First-principles data

crystal	space group	case	method	volume per atom [Å³/atom]
Mg2Hf2AsP3	Pm	at 6 GPa	DFT-PBEsol	17.6